Calculated properties

amorphous Al2O3 with 7.2 OH per nm², reaction [CH3O3S]* + MoCl5 → Cl* + [CH3O3S]MoCl4 at a full inhibitor layer of methanesulfonic acid (bound by MeSO3H + OH* → CH3SO3* + H2O; 3.6 per nm²), less one molecule per cell,, 1.11 nm² cell by HSE06-D3(BJ)//r²SCAN+rVV10 (remark: not checked against measurements; in the adsorbed product the ligand only bridges to the surface; one patch of a glass that a learned potential made; the slab has a lower form) => ΔE, separated reactants → adsorbed products -0.54 eV
the reaction CH3O* → CH3* + O* on W(110) by rev-vdW-DF2 (remark: not checked against measurements) => energy of reaction with all species adsorbed separately -1.65 eV